Relaxed structures from a DFT study of atomic O adsorbed on Mo(321) precovered with 10.8 O per nm²

They can include metastable forms and reference structures, such as a clean host or a free molecule. Learned potentials proposed many of the starting structures, and made any amorphous part.

A slab (Mo99O19), relaxed in rev-vdW-DF2 with the first 45 atoms held:
118
Lattice="13.6343 0 0 -5.9991 12.2436 0 0 0 22.5" pbc="T T F"
Mo 0 0 6
Mo 2.363 1.36 6
Mo 4.727 2.721 6
Mo 7.09 4.081 6
Mo 9.453 5.442 6
Mo -1.818 6.802 6
Mo 0.545 8.162 6
Mo 2.909 9.523 6
Mo 5.272 10.883 6
Mo 9.271 0.291 6.841
Mo 11.635 1.652 6.841
Mo 0.364 3.012 6.841
Mo 2.727 4.373 6.841
Mo 5.09 5.733 6.841
Mo 7.453 7.093 6.841
Mo -3.818 8.454 6.841
Mo -1.454 9.814 6.841
Mo 0.909 11.175 6.841
Mo 4.908 0.583 7.683
Mo 7.272 1.943 7.683
Mo 9.635 3.304 7.683
Mo -1.636 4.664 7.683
Mo 0.727 6.025 7.683
Mo 3.09 7.385 7.683
Mo 5.454 8.745 7.683
Mo 7.817 10.106 7.683
Mo -3.454 11.466 7.683
Mo 0.545 0.875 8.525
Mo 2.909 2.235 8.525
Mo 5.272 3.595 8.525
Mo 7.635 4.956 8.525
Mo 9.998 6.316 8.525
Mo -1.272 7.677 8.525
Mo 1.091 9.037 8.525
Mo 3.454 10.397 8.525
Mo 5.817 11.758 8.525
Mo 9.817 1.166 9.366
Mo 12.18 2.526 9.366
Mo 0.909 3.887 9.366
Mo 3.272 5.247 9.366
Mo 5.636 6.608 9.366
Mo 7.999 7.968 9.366
Mo -3.272 9.328 9.366
Mo -0.909 10.689 9.366
Mo 1.454 12.049 9.366
Mo 3.118 0.121 10.223
Mo 5.477 1.479 10.239
Mo 7.82 2.828 10.24
Mo 10.194 4.191 10.21
Mo -1.084 5.552 10.206
Mo 1.285 6.912 10.2
Mo 3.651 8.275 10.196
Mo 6.024 9.633 10.201
Mo -5.246 11.004 10.21
Mo 12.428 0.423 11.028
Mo 1.153 1.793 11.05
Mo 3.502 3.139 11.043
Mo 8.234 5.863 11.033
Mo -3.042 7.225 11.042
Mo -0.68 8.587 11.026
Mo 1.687 9.946 11.022
Mo 4.064 11.303 11.022
Mo 5.859 4.506 11.067
Mo 8.03 0.672 11.943
Mo 10.393 2.023 11.927
Mo -0.892 3.393 11.937
Mo 1.45 4.777 11.921
Mo 3.841 6.13 11.937
Mo 6.208 7.507 11.907
Mo 8.571 8.841 11.936
Mo -2.701 10.202 11.941
Mo -0.339 11.568 11.949
Mo -0.513 6.486 12.745
Mo 1.865 7.845 12.728
Mo 4.242 9.211 12.738
Mo 6.618 10.579 12.742
Mo 3.717 1.053 12.794
Mo 8.476 3.746 12.767
Mo 10.777 5.119 12.762
Mo -4.655 11.94 12.77
Mo 6.055 2.436 12.925
Mo 13.018 1.256 13.488
Mo 1.739 2.657 13.514
Mo 3.964 4.008 13.505
Mo 6.533 5.374 13.504
Mo 8.807 6.698 13.512
Mo -2.431 8.066 13.487
Mo -0.08 9.385 13.468
Mo 2.314 10.752 13.459
Mo 4.685 12.128 13.47
Mo 8.418 1.335 14.428
Mo 10.723 2.758 14.438
O 5.699 3.841 14.41
Mo -0.598 4.154 14.436
Mo 1.741 5.545 14.433
Mo 4.125 6.9 14.422
Mo 6.512 8.239 14.409
Mo 8.882 9.587 14.427
Mo -2.378 10.919 14.445
Mo -0.002 12.169 14.458
O 6.976 10.148 14.75
O 4.093 0.581 14.777
O 8.813 3.277 14.76
O 11.128 4.692 14.77
O -0.169 6.082 14.76
O 2.214 7.458 14.751
O 4.605 8.805 14.75
O -4.284 11.501 14.768
O 6.56 1.741 14.874
O -1.079 2.314 15.149
O 1.85 11.74 15.149
O 10.237 0.924 15.164
O 1.217 3.714 15.163
O 3.522 5.123 15.181
O 5.941 6.48 15.159
O 8.335 7.771 15.151
O -2.944 9.097 15.153
O -0.572 10.384 15.173

A slab (Mo99O19), relaxed in rev-vdW-DF2 with the first 45 atoms held:
118
Lattice="13.6343 0 0 -5.9991 12.2436 0 0 0 22.5" pbc="T T F"
Mo 0 0 6
Mo 2.363 1.36 6
Mo 4.727 2.721 6
Mo 7.09 4.081 6
Mo 9.453 5.442 6
Mo -1.818 6.802 6
Mo 0.545 8.162 6
Mo 2.909 9.523 6
Mo 5.272 10.883 6
Mo 9.271 0.291 6.841
Mo 11.635 1.652 6.841
Mo 0.364 3.012 6.841
Mo 2.727 4.373 6.841
Mo 5.09 5.733 6.841
Mo 7.453 7.093 6.841
Mo -3.818 8.454 6.841
Mo -1.454 9.814 6.841
Mo 0.909 11.175 6.841
Mo 4.908 0.583 7.683
Mo 7.272 1.943 7.683
Mo 9.635 3.304 7.683
Mo -1.636 4.664 7.683
Mo 0.727 6.025 7.683
Mo 3.09 7.385 7.683
Mo 5.454 8.745 7.683
Mo 7.817 10.106 7.683
Mo -3.454 11.466 7.683
Mo 0.545 0.875 8.525
Mo 2.909 2.235 8.525
Mo 5.272 3.595 8.525
Mo 7.635 4.956 8.525
Mo 9.998 6.316 8.525
Mo -1.272 7.677 8.525
Mo 1.091 9.037 8.525
Mo 3.454 10.397 8.525
Mo 5.817 11.758 8.525
Mo 9.817 1.166 9.366
Mo 12.18 2.526 9.366
Mo 0.909 3.887 9.366
Mo 3.272 5.247 9.366
Mo 5.636 6.608 9.366
Mo 7.999 7.968 9.366
Mo -3.272 9.328 9.366
Mo -0.909 10.689 9.366
Mo 1.454 12.049 9.366
Mo 3.117 0.121 10.222
Mo 5.476 1.479 10.238
Mo 7.819 2.827 10.239
Mo 10.193 4.191 10.209
Mo -1.084 5.552 10.206
Mo 1.285 6.912 10.199
Mo 3.65 8.275 10.196
Mo 6.024 9.633 10.201
Mo -5.247 11.004 10.21
Mo 12.426 0.422 11.027
Mo 1.152 1.792 11.049
Mo 3.501 3.139 11.042
Mo 8.232 5.862 11.033
Mo -3.044 7.225 11.041
Mo -0.681 8.587 11.026
Mo 1.686 9.947 11.022
Mo 4.062 11.303 11.022
Mo 5.857 4.506 11.067
Mo 8.028 0.672 11.942
Mo 10.392 2.023 11.925
Mo -0.893 3.393 11.936
Mo 1.449 4.777 11.92
Mo 3.839 6.131 11.936
Mo 6.206 7.506 11.908
Mo 8.569 8.84 11.935
Mo -2.703 10.202 11.939
Mo -0.341 11.568 11.948
Mo -0.514 6.487 12.743
Mo 1.864 7.846 12.727
Mo 4.241 9.212 12.737
Mo 6.616 10.58 12.741
Mo 3.715 1.054 12.793
Mo 8.475 3.746 12.765
Mo 10.775 5.12 12.761
Mo -4.657 11.94 12.769
Mo 6.054 2.438 12.924
Mo 13.016 1.256 13.487
Mo 1.738 2.657 13.512
Mo 3.961 4.01 13.505
Mo 6.532 5.376 13.504
Mo 8.805 6.697 13.511
Mo -2.433 8.066 13.485
Mo -0.081 9.386 13.467
Mo 2.312 10.753 13.459
Mo 4.684 12.13 13.469
Mo 8.416 1.337 14.428
Mo 10.723 2.76 14.437
O 5.697 3.843 14.409
Mo -0.601 4.154 14.436
Mo 1.737 5.544 14.432
Mo 4.122 6.901 14.422
Mo 6.511 8.24 14.408
Mo 8.881 9.587 14.425
Mo -2.38 10.919 14.443
Mo -0.004 12.17 14.456
O 4.604 8.805 14.749
O 6.977 10.15 14.749
O 4.092 0.581 14.775
O 8.813 3.277 14.759
O 11.126 4.695 14.769
O -0.172 6.082 14.759
O 2.212 7.457 14.75
O -4.285 11.502 14.766
O 6.557 1.742 14.873
O -1.079 2.313 15.149
O 8.335 7.771 15.149
O 1.848 11.741 15.148
O 10.235 0.925 15.162
O 1.215 3.712 15.161
O 3.519 5.125 15.181
O 5.939 6.483 15.16
O -2.944 9.096 15.152
O -0.573 10.385 15.171

A slab (Mo99O19), relaxed in rev-vdW-DF2 with the first 45 atoms held:
118
Lattice="13.6343 0 0 -5.9991 12.2436 0 0 0 22.5" pbc="T T F"
Mo 0 0 6
Mo 2.363 1.36 6
Mo 4.727 2.721 6
Mo 7.09 4.081 6
Mo 9.453 5.442 6
Mo -1.818 6.802 6
Mo 0.545 8.162 6
Mo 2.909 9.523 6
Mo 5.272 10.883 6
Mo 9.271 0.291 6.841
Mo 11.635 1.652 6.841
Mo 0.364 3.012 6.841
Mo 2.727 4.373 6.841
Mo 5.09 5.733 6.841
Mo 7.453 7.093 6.841
Mo -3.818 8.454 6.841
Mo -1.454 9.814 6.841
Mo 0.909 11.175 6.841
Mo 4.908 0.583 7.683
Mo 7.272 1.943 7.683
Mo 9.635 3.304 7.683
Mo -1.636 4.664 7.683
Mo 0.727 6.025 7.683
Mo 3.09 7.385 7.683
Mo 5.454 8.745 7.683
Mo 7.817 10.106 7.683
Mo -3.454 11.466 7.683
Mo 0.545 0.875 8.525
Mo 2.909 2.235 8.525
Mo 5.272 3.595 8.525
Mo 7.635 4.956 8.525
Mo 9.998 6.316 8.525
Mo -1.272 7.677 8.525
Mo 1.091 9.037 8.525
Mo 3.454 10.397 8.525
Mo 5.817 11.758 8.525
Mo 9.817 1.166 9.366
Mo 12.18 2.526 9.366
Mo 0.909 3.887 9.366
Mo 3.272 5.247 9.366
Mo 5.636 6.608 9.366
Mo 7.999 7.968 9.366
Mo -3.272 9.328 9.366
Mo -0.909 10.689 9.366
Mo 1.454 12.049 9.366
Mo 3.103 0.11 10.211
Mo 5.459 1.464 10.19
Mo 7.83 2.832 10.198
Mo 10.197 4.189 10.195
Mo -1.07 5.554 10.204
Mo 1.298 6.92 10.208
Mo 3.664 8.277 10.222
Mo 6.02 9.634 10.235
Mo -5.269 10.989 10.241
Mo 1.14 1.782 11.036
Mo 3.487 3.139 11.033
Mo 8.224 5.86 11.031
Mo -3.031 7.219 11.029
Mo -0.665 8.587 11.029
Mo 1.7 9.944 11.04
Mo 4.053 11.296 11.04
Mo 12.399 0.418 11.065
Mo 5.853 4.505 11.052
Mo 7.999 0.699 11.893
Mo 10.399 2.039 11.939
Mo -0.881 3.428 11.914
Mo 1.465 4.769 11.927
Mo 6.21 7.491 11.948
Mo 8.571 8.835 11.95
Mo -2.697 10.188 11.936
Mo -0.338 11.554 11.905
Mo 3.853 6.117 11.958
Mo 6.046 2.402 12.739
Mo 8.458 3.731 12.725
Mo 10.785 5.125 12.746
Mo -0.479 6.513 12.749
Mo 3.697 1.046 12.757
Mo 1.882 7.856 12.761
Mo 4.27 9.225 12.791
Mo -4.612 11.922 12.771
Mo 6.605 10.595 12.915
Mo -0.566 1.289 13.504
Mo 1.72 2.636 13.52
Mo 4.011 3.954 13.512
Mo 6.515 5.247 13.528
Mo 8.828 6.645 13.483
Mo -2.399 8.053 13.469
Mo -0.074 9.445 13.504
Mo 2.277 10.785 13.489
Mo 4.501 12.202 13.549
Mo 6.005 0.098 14.304
Mo 8.367 1.379 14.319
Mo 10.719 2.809 14.449
O 5.756 3.574 14.413
Mo -0.576 4.167 14.422
Mo 1.787 5.519 14.431
Mo 4.176 6.836 14.437
Mo 6.557 8.072 14.446
Mo -4.657 9.507 14.429
O 6.254 11.99 14.407
Mo -2.369 10.917 14.456
O 4.112 0.602 14.748
O 8.796 3.289 14.739
O 11.147 4.733 14.758
O -0.12 6.08 14.753
O 2.272 7.428 14.759
O 4.653 8.732 14.77
O -4.282 11.457 14.761
O 7.107 9.89 14.86
O 1.752 11.909 15.13
O -1.097 2.397 15.174
O 1.239 3.703 15.164
O 3.559 5.064 15.194
O 5.968 6.344 15.213
O 8.415 7.669 15.155
O -2.846 9.075 15.165
O -0.556 10.474 15.156
O 10.155 1.065 15.253

A slab (Mo99O19), relaxed in rev-vdW-DF2 with the first 45 atoms held:
118
Lattice="13.6343 0 0 -5.9991 12.2436 0 0 0 22.5" pbc="T T F"
Mo 0 0 6
Mo 2.363 1.36 6
Mo 4.727 2.721 6
Mo 7.09 4.081 6
Mo 9.453 5.442 6
Mo -1.818 6.802 6
Mo 0.545 8.162 6
Mo 2.909 9.523 6
Mo 5.272 10.883 6
Mo 9.271 0.291 6.841
Mo 11.635 1.652 6.841
Mo 0.364 3.012 6.841
Mo 2.727 4.373 6.841
Mo 5.09 5.733 6.841
Mo 7.453 7.093 6.841
Mo -3.818 8.454 6.841
Mo -1.454 9.814 6.841
Mo 0.909 11.175 6.841
Mo 4.908 0.583 7.683
Mo 7.272 1.943 7.683
Mo 9.635 3.304 7.683
Mo -1.636 4.664 7.683
Mo 0.727 6.025 7.683
Mo 3.09 7.385 7.683
Mo 5.454 8.745 7.683
Mo 7.817 10.106 7.683
Mo -3.454 11.466 7.683
Mo 0.545 0.875 8.525
Mo 2.909 2.235 8.525
Mo 5.272 3.595 8.525
Mo 7.635 4.956 8.525
Mo 9.998 6.316 8.525
Mo -1.272 7.677 8.525
Mo 1.091 9.037 8.525
Mo 3.454 10.397 8.525
Mo 5.817 11.758 8.525
Mo 9.817 1.166 9.366
Mo 12.18 2.526 9.366
Mo 0.909 3.887 9.366
Mo 3.272 5.247 9.366
Mo 5.636 6.608 9.366
Mo 7.999 7.968 9.366
Mo -3.272 9.328 9.366
Mo -0.909 10.689 9.366
Mo 1.454 12.049 9.366
Mo 3.096 0.102 10.182
Mo 5.458 1.463 10.184
Mo 7.824 2.822 10.203
Mo 10.179 4.191 10.215
Mo -1.092 5.555 10.187
Mo 1.253 6.9 10.202
Mo 3.626 8.251 10.198
Mo 5.988 9.615 10.197
Mo -5.273 10.975 10.184
Mo -3.097 7.206 11.044
Mo 12.375 0.387 11.068
Mo 1.112 1.764 11.059
Mo 3.455 3.127 11.078
Mo 5.818 4.483 11.078
Mo 8.175 5.844 11.074
Mo -0.725 8.575 11.057
Mo 1.643 9.921 11.059
Mo 4.007 11.279 11.067
Mo 7.989 0.685 11.945
Mo 10.366 2.037 11.925
Mo -0.913 3.401 11.894
Mo 1.406 4.772 11.912
Mo 3.774 6.104 11.94
Mo 6.153 7.471 11.946
Mo 8.519 8.844 11.919
Mo -2.732 10.204 11.924
Mo -0.358 11.586 11.901
Mo 3.689 0.977 12.741
Mo 6.046 2.403 12.73
Mo 10.802 5.131 12.691
Mo 1.807 7.859 12.729
Mo 6.564 10.481 12.741
Mo -4.686 11.855 12.703
Mo 8.41 3.722 12.755
Mo -0.615 6.512 12.761
Mo 4.195 9.132 12.76
Mo 12.841 1.165 13.559
Mo 1.483 2.49 13.584
Mo 8.642 6.696 13.633
Mo -2.671 8.146 13.581
Mo 2.045 10.804 13.636
Mo 4.401 12.119 13.649
Mo 3.771 3.921 13.666
Mo 6.178 5.353 13.652
Mo -0.335 9.481 13.658
O 2.337 0.622 14.247
Mo -0.429 4.072 14.235
O 9.585 4.648 14.242
O 5.239 10.132 14.247
O 7.658 11.476 14.24
O 4.749 1.982 14.252
O 7.108 3.307 14.256
Mo 1.591 5.581 14.273
O 0.507 7.464 14.287
O 2.894 8.699 14.264
Mo 5.827 0.118 14.445
Mo 10.714 2.815 14.381
Mo 3.958 6.837 14.533
Mo 8.718 9.621 14.453
Mo 8.244 1.47 14.554
Mo 6.334 8.211 14.605
Mo -2.557 11.018 14.562
O 11.473 1.044 14.992
O 7.205 6.461 15.048
O 9.588 7.899 15.009
O 4.721 5.058 15.057
O -1.778 9.256 15.053
O 0.65 10.644 15.058
O 2.988 11.937 15.07
O 9.325 2.4 15.743
O 7.42 9.229 15.797
O -1.527 11.969 15.808
O 4.929 7.747 15.859
